Simulation summary

ordered GaSb$_{0.75}$As$_{0.25}$ in P3m1
functional: rSCAN
near-Fermi-level density of states (DOS, window half-width ≈ 0.2 eV): 0.026 states/eV per atom